| crystal | space group | system | theory | result |
|---|---|---|---|---|
| Mg6GeO8 | Fm-3m | interstitial O | HSE06 | E(−/2−) - E$_{VBM}$ 5.48 eV; E$_{CBM}$ - E(−/2−) 0.70 eV |
| wurtzite BeTe | P63mc | interstitial Be | DD-RSH-CAM | E(−/2−) - E$_{VBM}$ 2.76 eV; E$_{CBM}$ - E(−/2−) 0.39 eV; E(2−/3−) - E$_{VBM}$ 3.09 eV; E$_{CBM}$ - E(2−/3−) 0.06 eV |
| monoclinic ZrO$_{2}$ | P2$_{1}$/c | Ge-Y pair (Ge$_{Zr}$–Y$_{Zr}$) | PBE0 | E(0/−) - E$_{VBM}$ 1.28 eV; E(−/3−) - E$_{VBM}$ 4.35 eV |
| Na6CdCl8 | Fm-3m | Li on Cd's site | DD-RSH-CAM | E(+/0) - E$_{VBM}$ 2.10 eV; E$_{CBM}$ - E(+/0) 5.99 eV; E(0/−) - E$_{VBM}$ 2.18 eV; E$_{CBM}$ - E(0/−) 5.92 eV |